First-principles data

At the PBEsol ΔSCF on r2SCAN+rVV10 geometries level, a surface Hf atom (bonded to 4 F and O, and to O and C of the adsorbate; 0.2 Å below the adsorbate-free surface's top heavy atom) beside intact adsorbed AlMe2(OiPr) on fluorinated (1̄11) facet of m-HfO₂ (θ_F = 18.3 nm⁻²) (surface concentration Γ = 0.76 nm⁻²) (remark: its lab check passed, but had no case like this; the surface is metastable, as it has a lower form; its calibration, in a metal, may not carry over; a bond of the surface opens; less sure, as electrons probably drifted into a level that the hole pulls down; less sure for a transition metal in a compound) shows an E_B(Hf 4f7/2) (adsorbate-free surface E_vac = 0, calibrated to one experimental line) of 24.44 eV.

At the rev-vdW-DF2//r2SCAN+rVV10 level, the reaction O-H* + O-SiCl3* → (O)2SiCl2* + HCl (later ligand exchange; following O-H* + SiCl4 → O-SiCl3* + HCl; the grafted Si is bonded to one O of the surface) on OH-terminated α-cristobalite SiO₂(101), 4.9 single SiOH/nm² (1.63 nm² surface cell) (remark: not checked against measurements) shows a reaction energy to the separated products of 0.26 eV, a pre-desorption reaction energy (to adsorbed products) of -0.03 eV and a desorption energy of the volatile product of 0.30 eV.

According to RPBE//rev-vdW-DF2, the reaction MoCp(CO)2(NO)* → MoCp(CO)2* + NO* on Mo(321) precovered with 10.8 O per nm² (1.67 nm² cell) has an activation barrier relative to the adsorbed reactant of 0.80 eV and an E_TS relative to the gas-phase reactant of 0.81 eV.

At the RPBE//rev-vdW-DF2 level, the reaction Co(CO)3(NO)(g) + Si2Cl6(g) + 4 H2(g) → CoSi2(s) + 3 CO(g) + 1/2 N2(g) + 6 HCl(g) + H2O(g) (remark: this method missed its lab check, putting depositions too far uphill) shows an electronic energy change of the reaction, ΔE of 2.99 eV, a ΔG_rxn (200 °C, each gas at 1 bar) of -0.17 eV, a ΔG_rxn (300 °C, each gas at 1 bar) of -0.82 eV and a ΔG_rxn (400 °C, each gas at 1 bar) of -1.45 eV.

According to DFT-r2SCAN, interstitial Ge in NbC (Fm-3m) (remark: not checked against measurements; it pushes an atom of C off its site) has an E_sol(Ge) vs. bulk Ge of 7.84 eV.

At the DFT-r2SCAN level, a Zn atom (bonded to 4 O at 1.98 to 2.08 Å) in amorphous Ga-Zn oxide (Ga:Zn = 1:5) (defect-free, quenched sample 6) (remark: such values missed their lab check; a learned potential made the glass) shows an electric quadrupole interaction constant C_Q(⁶⁷Zn) of -13.8 MHz and an EFG asymmetry parameter η of 0.44.

According to DFT-r2SCAN, a Ga atom (bonded to 4 O; 3.86 Å from the defect) at an O vacancy holding one H (charge +1; as H on metal; the missing O was bonded to 2 Ga and 2 Zn; nearest metals Ga at 1.8 Å, Ga at 2.1 Å, Zn at 2.4 Å, Zn at 2.4 Å and Zn at 3.5 Å) in amorphous Ga-Zn-O with Ga:Zn = 1:1 (remark: not checked against measurements; a learned potential made the glass; without the cell's charged background, about 0.2 eV higher per unit of positive charge; with the core hole its sign may differ) has an initial-state Ga 1s core-level binding energy shift relative to the Ga average in the defect-free film of 0.10 eV and an initial-state contribution to the Ga 1s binding energy shift, referenced to the same atom with no defect present of 0.14 eV.

According to r2SCAN+rVV10, a 2-atom Bi cluster on bare GaN(10-10) (unreacted with the surface) (remark: this method missed its lab check) has an energy of the heaped or upright form relative to the flat-lying form of 2.65 eV.

At the RPBE on r2SCAN geometries level, In diffusion via vacancies in cubic TiN (Fm3̄m) (occupying the N lattice site, associated with a missing N atom) (remark: not checked against measurements; an upper bound; activation energies built on it missed their lab check) shows a migration energy for three-dimensional diffusion of 2.85 eV and a highest saddle-point energy for solute jumps, relative to the most stable solute–vacancy pair of 1.42 eV.

At the G0W0@ωB97X-D3(BJ)//ωB97X-D3(BJ) level, gaseous B(NHMe)3 (name: tris(methylamino)borane) (remark: not checked against measurements) shows an ionization energy of occupied level 11, counted from the highest, degenerate levels grouped of 21.7 eV, an ionization energy of occupied level 12, counted from the highest, degenerate levels grouped of 21.9 eV, an ionization energy of occupied level 13, counted from the highest, degenerate levels grouped of 26.8 eV and an ionization energy of occupied level 14, counted from the highest, degenerate levels grouped of 27.8 eV.

According to DFT-r2SCAN, an O atom (bonded to 4 Ga at 1.86 to 2.34 Å) in am-Ga₂O₃ (pristine structure from quench run 5) (remark: such values missed their lab check; a learned potential made the glass) has an oxygen-17 quadrupolar coupling C_Q of -2.58 MHz and an EFG asymmetry parameter η of 0.74.

At the DFT-r2SCAN level, a Ga atom (bonded to 4 O; 3.43 Å from the defect) at an O vacancy holding one H (charge -1; as H on metal; the missing O was bonded to 1 In and 2 Zn; nearest metals Zn at 1.8 Å, Zn at 2.0 Å, In at 2.1 Å, In at 3.3 Å and Ga at 3.4 Å) in amorphous In-Ga-Zn oxide (In:Ga:Zn = 3:1:2) (remark: such values missed their lab check; a learned potential made the glass; it may ionize in a larger cell; metals trap two of the electrons, and in HSE06 such forms are almost never as stable as charge +1) shows a ⁷¹Ga quadrupolar coupling constant C_Q of 22.1 MHz and an EFG asymmetry parameter η of 0.07.

According to r2SCAN ΔSCF on r2SCAN+rVV10 geometries, an F atom (bonded to C, and to Ir of the surface) of intact adsorbed CF3 on Ir(111), with a quarter layer of O in fcc hollows (2×2) (coverage 0.98 per nm²) (remark: not checked against measurements; a bond of the surface opens) has a ΔBE(F 1s) vs. F bonded to H in HF(g) (adsorbate-free surface work function Φ added) of -3.21 eV, a F 1s BE shift, initial-state part (adsorbate-free surface WF added, reference: F bonded to H in gas-phase HF) of 1.49 eV and an electronic relaxation part of the work-function-corrected fluorine 1s XPS shift vs. F attached to H in HF vapour (Φ of the adsorbate-free surface added) of -4.70 eV.

According to optB86b-vdW on r2SCAN geometries, Be on N's site in TaN (P-6m2) (remark: not checked against measurements; may not be converged with the cell's size) has a defect formation energy of dissolved Be, chemical potentials set by bulk Be and N₂ of 6.34 eV.

At the DD-r2SCAN level, a substitutional Tc impurity at the Ti site in rutile (TiO₂) (spin state with total moment 3 μB for defect charge -2 and 4 μB for defect charge -3) (remark: depends on the cell's size) shows a configuration coordinate displacement ΔQ for the -2/-3 transition of 1.85 amu^½ Å and a max. atomic displacement, -2/-3 of 0.09 Å.

According to DFT-r2SCAN, an O atom (bonded to 1 Al at 1.89 Å, 3 Zr at 2.19 to 2.38 Å and 1 Ti at 2.23 Å; bonded to the added Al; 2.2 Å into the monoclinic ZrO2(010) from the electrode's outer plane) at Al on N's site (2.4 Å into the monoclinic ZrO2(010) from the electrode's outer plane) in a stack of m-ZrO₂(010) with TiN(001) top and bottom electrodes (remark: one small model of the interface; the stack has a lower, rebuilt form; includes a wider rearrangement of the stack; atoms move off their sites; the stack's own moments are left out) has a ground-state Bader charge of O of -1.56 e and a screening charge (electrons gained) on the core-hole atom in bands within roughly 1 eV of E_F of -0.02.

At the RPBE level, a 2-atom Sb cluster supported on H-covered Ru(0001) (one full layer of H, all in fcc hollows) (not reacted with the substrate) (remark: the same calculation in r2SCAN+rVV10 missed its lab check) shows an energy of the heaped or upright form relative to the flat-lying form of 1.96 eV.

At the ωB97M-V/SMD//B3LYP-D4 with no outer waters and a literature proton hydration energy level, the aqueous equilibrium [Sc(C2O4)(H2O)5]⁺ ⇌ [Sc(C2O4)(OH)(H2O)4] + H⁺ (ligand, in any protonation state: oxalate) (remark: this method missed its lab check; the method's mean absolute error on like measurements is 4.1 log units) shows an acid ionization constant (pK_a) at 25 °C of 2.5 and a standard-state reaction Gibbs free energy (25 °C) of 14.2 kJ/mol.

At the RPBE level, one Sn adatom at the triangular-microfaceted B step of the Pd(111) surface (remark: the slab's magnetism may be an artefact) shows a ΔE(terrace → step foot) of -0.684 eV.

According to BEEF-vdW on rescaled rev-vdW-DF2 geometries, outward diffusion of S at the Sc-terminated ScSi(010) surface (axes c < a < b, 1.7 S atoms/nm², from its most stable site up to 2.15 Å deep to that on the surface) (remark: not checked against measurements; run without spin, though it may be magnetic; metastable, as a structure with a displaced host atom lies over 1 eV lower; a whole plane shifted sideways, so it may depend on the slab's size; a lower route may have been missed; the saddle leads to a state with a displaced host atom; not the effective barrier, as the route passes a lower minimum that would trap the atom) has an E_TS − E_IS without zero-point energy of 0.02 eV.

At the RPBE+D4 level, Sn substituting for Al at the coincidence interface of Al-terminated θ-CuAl2(001) with two sheets of graphene (1.08 nm² per solute atom, 3:20 coincidence of surface unit cells, 15° in-plane rotation, strain in graphene of 3.5% and -0.4%) (remark: not checked against measurements; an idealized interface, with no sites tried inside the graphene; its dispersion energy is unsure; its electronic state is unsure) shows an energy of the solute at its most stable segregation site minus that on a substitutional site in bulk CuAl₂ of -0.81 eV.

According to PBEsol on HSE06 geometries, a pair made of a substitutional N impurity at the O site and a substitutional Mg impurity at the Al site in alpha-Al₂O₃ (charge +1, spin 1/2, about C1 symmetry, nucleus: Al with 6 O at 1.83 to 1.98 Å, 2.84 Å from the atom with the most spin) has a quadrupole coupling constant C_Q(²⁷Al) of 4.69 MHz and a net spin within the atom's Voronoi cell of 0.009 electrons.

According to HSE06 on r2SCAN geometries, an O atom (bonded to 1 Ga and 2 Zn; 3.33 Å from the defect) at an O vacancy (charge 0; the missing O was bonded to 4 Zn; nearest metals Zn at 1.6 Å, Zn at 1.9 Å, Zn at 1.9 Å, Zn at 3.0 Å and In at 3.6 Å) in amorphous In-Ga-Zn oxide (In:Ga:Zn = 1:1:4) (remark: such values missed their lab check; a learned potential made the glass) has an oxygen-17 quadrupolar coupling C_Q of 4.63 MHz.

At the HISS level, near-interface O interstitial in HfSiO₄/Si(001) (7.1 Å into the amorphous HfSiO4 from interface 2, the lower (001) face of Si against HfSiO4, bonded to 1 Hf + 1 O at charge 0, bonded to 1 Hf + 1 Si at charge -2) (remark: one site in one model; one charge is only metastable; the same calculation in HSE06 missed its lab check) shows a (0/-2) charge transition level above the Si VBM of -1.38 eV.